Simulation summary

crystal & symmetry & system & expt. & theory & remark & result \\
\hline
ditantalum nitride (Ta$_{2}$N) & P-31m, no. 162 & - & Ta2N (P63/mmc): cohesive energy = 7.98 eV per atom (atomization enthalpy at 298 K, thermochemical cycle); Ta2N (hexagonal): density = 15.78 g/cm³ & r2SCAN & - & mass density 15.67 g/cc; formation energy ΔE$_{cp}$ relative to the most competing phases -108 meV atom⁻¹; energy of cohesion 7.94 eV per atom; density of states at the Fermi level 0.29 per eV per atom \\
barium zirconium telluride BaZrTe$_{3}$ & Pnma, no. 62 & - & - & r2SCAN+rVV10 & - & incompressibility 46 GPa \\
aluminum nitride (AlN) & - & temperature: 300, grain: 20 & thermal conductivity = 180 W/(m K) (substrate ceramic) & Boltzmann equation in r2SCAN & - & average lattice thermal conductivity at 300 K from the Boltzmann transport equation with r2SCAN 336.91 W/mK; lowest principal lattice thermal conductivity at 300 K from the phonon Boltzmann equation with r2SCAN force constants 311.82 W/mK; lattice thermal conductivity anisotropy ratio κ$_{max}$/κ$_{min}$ at 300 K (BTE, r2SCAN) 1.12; average frequency-normalised phonon linewidth at 300 K (Boltzmann transport, r2SCAN) 0.19 %; r2SCAN BTE coherent share of κ$_{lat}$ at 300 K 0.03 %; r²SCAN κ$_{l}$,avg at T = 300 K and grain size d = 20 nm 36.5 W/mK \\
PbSn2GeTe4 & Cm & (010) surface & - & r2SCAN+rVV10 & - & surface energy γ 0.44 J/m^2 \\
Tl$_{2}$Ba$_{2}$Mg$_{11}$Sb$_{2}$F$_{34}$ & P-1, no. 2 & - & - & r2SCAN & - & modulus of rigidity 34 GPa; Young modulus 85 GPa \\
Ti(NH$_{3}$)$_{2}$(CH$_{4}$)F$_{4}$·H$_{2}$O & P1, no. 1 & - & - & r2SCAN+rVV10 & - & mass density 1.69 g/cc; formation energy ΔE$_{cp}$ relative to the most competing phases 54 meV atom⁻¹; energy of cohesion 3.96 eV per atom \\
AgFeGe$_{2}$O$_{6}$ & C2/c, no. 15 & - & - & r2SCAN+U & - & computed E$_{gap}$ 2.19 eV \\
potassium aurate (KAuO$_{2}$) & Cmce, no. 64 & - & - & Boltzmann equation in r2SCAN & - & r2SCAN BTE coherent share of κ$_{lat}$ at 300 K 7.45 %; maximum-to-minimum directional phonon thermal conductivity ratio at 300 K from the r²SCAN functional 2.4; minimum over directions of the r2SCAN lattice thermal conductivity (LTC) at 300 K 1.64 W/mK; mean phonon Γ/ω (r2SCAN, 300 K) 2.8 %; average lattice thermal conductivity at 300 K from the Boltzmann transport equation with r2SCAN 2.63 W/mK \\
U-V-Mo-Tc compound U$_{8}$VMo$_{2}$Tc & Pmmm, no. 47 & - & - & r2SCAN+rVV10 & - & incompressibility 196 GPa \\
HgCdTe2 & Cmmm & (331) surface & - & r2SCAN+rVV10 & perhaps lowered by a distortion & surface energy γ 0.23 J/m^2 \\
SiPOF5 & P21/m & - & - & r2SCAN+rVV10 & - & formation enthalpy -2.87 eV per atom \\
Zr-Ru compound Zr$_{9}$Ru & P4/m, no. 83 & - & - & r2SCAN & - & mass density 6.95 g/cc; formation energy ΔE$_{cp}$ relative to the most competing phases 52 meV atom⁻¹; energy of cohesion 5.84 eV per atom; density of states at the Fermi level 1.27 per eV per atom \\